DFT results

[r²SCAN] O interstitial near the amorphous La₂O₃/amorphous SiO₂ interface, a-La₂O₃ side, 3.2 Å from interface 1, nearest neighbors 4 La and 1 O (q = +2), 4 La (q = -2) (remark: one site in one model; includes a wider rearrangement of the stack; the defect moves or rebonds away from this site; not converged with the cell's size; its depth differs with its charge; the same calculation in HSE06 missed its lab check): trap energy ET − EV for the +2/-2 transition, with respect to the a-La₂O₃ valence band = 0.81 eV